Computed values

| formula | symmetry | method | theoretical VBM–CBM gap [eV] |
|---|---|---|---|
| FeReF6 | #2 | r2SCAN+U | 2.14 |